When ordered Cd<sub>0.6</sub>Zn<sub>0.4</sub>Se<sub>0.6</sub>S<sub>0.2</sub>Te<sub>0.2</sub> [Cm] (-1% uniaxial strain along [010]) is calculated with HSE06, the longest Cd bond length in the first coordination shell is 2.806 angstrom and the mean transverse strain ε<sub>trans</sub> is 0.304 %.
When ordered Mg<sub>0.2</sub>Cd<sub>0.8</sub>S<sub>0.4</sub>Se<sub>0.6</sub> [Imm2] is calculated with r2SCAN, the longest Cd bond length in the first coordination shell is 2.646 angstrom.